At the r²SCAN+rVV10 level, FrEuPS4 [P21/m] shows an energy separation to the next valence band of the same spin of 0.00 eV and an absolute energy difference between the majority- and minority-spin VBMs of 2.36 eV.